compound; space group; system; functional; remark; result
Zn7S4Te3; R3m; Cd(Zn) (site 7 of 7), 1 in 21; PBEsol; doubtful: it relaxed to a cell whose proportions differ from the given one's by over 8%; calculated electronic gap between occupied and empty levels 0.037 eV
ordered Sn0.75Ge0.25O2; Pmmm; P(O) (site 4 of 4), 1 in 16; r2SCAN; -; calculated electronic gap between occupied and empty levels 0.000 eV
ordered InAs0.375Sb0.625; R3m; Va(In)[0] (site 2 of 8), 48-atom cell; HSE06; -; "calculated electronic gap between occupied and empty levels 0.000 eV; maximum site-projected spin moment 0.092 Bohr magnetons"
In6PAs4Sb; P3m1; Va(In)[0] (site 5 of 6), 36-atom cell; GAM; doubtful: the moment doesn't fit the electron count, so bands are partly filled on this k-mesh; calculated electronic gap between occupied and empty levels 0.000 eV